neutral He atom interacting with a neutral Cr atom in vacuum, energetically most favorable electronic state identified | scalar-relativistic r2SCAN | E_HOMO at R = 0.25 Å -3.36 eV | E_HOMO at R = 0.3 Å -3.22 eV | E_HOMO at R = 0.35 Å -3.11 eV | E_HOMO at R = 0.4 Å -2.98 eV | E_HOMO at R = 0.45 Å -5.07 eV | E_HOMO at R = 0.5 Å -5.18 eV
neutral Ne atom interacting with a neutral Cd atom in vacuum, energetically most favorable electronic state identified | scalar-relativistic r2SCAN | E_HOMO at R = 0.5 Å -5.52 eV | E_HOMO at R = 0.6 Å -5.45 eV | E_HOMO at R = 0.7 Å -4.22 eV | E_HOMO at R = 0.8 Å -3.89 eV | E_HOMO at R = 0.9 Å -3.56 eV | E_HOMO at R = 1 Å -3.07 eV
neutral Al atom interacting with a neutral Au atom in vacuum, energetically most favorable electronic state identified | scalar-relativistic r2SCAN | E_HOMO at R = 0.25 Å -3.99 eV | E_HOMO at R = 0.3 Å -3.54 eV | E_HOMO at R = 0.35 Å -4.46 eV | E_HOMO at R = 0.4 Å -5.69 eV | E_HOMO at R = 0.45 Å -6.12 eV | E_HOMO at R = 0.5 Å -5.90 eV
neutral He atom interacting with a neutral Lu atom in vacuum, energetically most favorable electronic state identified | scalar-relativistic r2SCAN | E_HOMO at R = 0.8 Å -3.53 eV | E_HOMO at R = 0.9 Å -3.40 eV | E_HOMO at R = 1 Å -3.31 eV | E_HOMO at R = 1.1 Å -3.24 eV | E_HOMO at R = 1.2 Å -3.18 eV | E_HOMO at R = 1.3 Å -3.13 eV
neutral S atom interacting with a neutral Tc atom in vacuum, energetically most favorable electronic state identified | scalar-relativistic r2SCAN | E_HOMO at R = 0.6 Å -4.84 eV | E_HOMO at R = 0.7 Å -4.14 eV | E_HOMO at R = 0.8 Å -4.87 eV | E_HOMO at R = 0.9 Å -4.63 eV | E_HOMO at R = 1 Å -3.58 eV | E_HOMO at R = 1.1 Å -3.36 eV
neutral Te atom interacting with a neutral La atom in vacuum, energetically most favorable electronic state identified | scalar-relativistic r2SCAN | E_HOMO at R = 1.4 Å -2.96 eV | E_HOMO at R = 1.5 Å -3.06 eV | E_HOMO at R = 1.6 Å -2.84 eV | E_HOMO at R = 1.8 Å -3.17 eV | E_HOMO at R = 2 Å -3.35 eV | E_HOMO at R = 2.2 Å -3.43 eV
neutral Co atom interacting with a neutral Pt atom in vacuum, energetically most favorable electronic state identified | scalar-relativistic r2SCAN | E_HOMO at R = 0.8 Å -4.65 eV | E_HOMO at R = 0.9 Å -4.69 eV | E_HOMO at R = 1 Å -4.71 eV | E_HOMO at R = 1.1 Å -4.61 eV | E_HOMO at R = 1.2 Å -4.44 eV | E_HOMO at R = 1.3 Å -4.36 eV
an isolated pair of neutral Mo and Sb atoms, lowest electronic state found | scalar-relativistic r2SCAN | E_HOMO at R = 1.4 Å -3.76 eV | E_HOMO at R = 1.5 Å -3.62 eV | E_HOMO at R = 1.6 Å -3.61 eV | E_HOMO at R = 1.8 Å -4.47 eV | E_HOMO at R = 2 Å -5.00 eV | E_HOMO at R = 2.2 Å -5.19 eV
neutral H atom interacting with a neutral He atom in vacuum, energetically most favorable electronic state identified | scalar-relativistic r2SCAN | E_HOMO at R = 2 Å -7.82 eV | E_HOMO at R = 2.2 Å -7.91 eV
neutral S atom interacting with a neutral Fe atom in vacuum, energetically most favorable electronic state identified | scalar-relativistic r2SCAN | E_HOMO at R = 0.2 Å -6.16 eV | E_HOMO at R = 0.25 Å -4.52 eV | E_HOMO at R = 0.3 Å -4.02 eV | E_HOMO at R = 0.35 Å -2.88 eV | E_HOMO at R = 0.4 Å -4.76 eV | E_HOMO at R = 0.45 Å -3.54 eV
an isolated pair of neutral Se and Rb atoms, lowest electronic state found | scalar-relativistic r2SCAN | E_HOMO at R = 0.7 Å -3.65 eV | E_HOMO at R = 0.8 Å -3.03 eV | E_HOMO at R = 0.9 Å -2.47 eV | E_HOMO at R = 1 Å -1.98 eV | E_HOMO at R = 1.1 Å -2.63 eV | E_HOMO at R = 1.2 Å -2.61 eV
an isolated pair of neutral Co and As atoms, lowest electronic state found | scalar-relativistic r2SCAN | E_HOMO at R = 1.2 Å -4.18 eV | E_HOMO at R = 1.3 Å -4.64 eV | E_HOMO at R = 1.4 Å -4.80 eV | E_HOMO at R = 1.5 Å -4.67 eV | E_HOMO at R = 1.6 Å -4.86 eV | E_HOMO at R = 1.8 Å -4.90 eV
neutral Br atom interacting with a neutral Ag atom in vacuum, energetically most favorable electronic state identified | scalar-relativistic r2SCAN | E_HOMO at R = 2.2 Å -6.39 eV
neutral B atom interacting with a neutral Ir atom in vacuum, energetically most favorable electronic state identified | scalar-relativistic r2SCAN | E_HOMO at R = 1.1 Å -4.92 eV | E_HOMO at R = 1.2 Å -4.76 eV | E_HOMO at R = 1.3 Å -4.67 eV | E_HOMO at R = 1.4 Å -4.63 eV | E_HOMO at R = 1.5 Å -5.54 eV
neutral Sb atom interacting with a neutral La atom in vacuum, energetically most favorable electronic state identified | scalar-relativistic r2SCAN | E_HOMO at R = 2.4 Å -3.53 eV | E_HOMO at R = 2.6 Å -3.79 eV
neutral As atom interacting with a neutral Br atom in vacuum, energetically most favorable electronic state identified | scalar-relativistic r2SCAN | E_HOMO at R = 0.6 Å -3.51 eV | E_HOMO at R = 0.7 Å -3.06 eV | E_HOMO at R = 0.8 Å -3.07 eV | E_HOMO at R = 0.9 Å -3.14 eV | E_HOMO at R = 1 Å -3.24 eV | E_HOMO at R = 1.1 Å -3.36 eV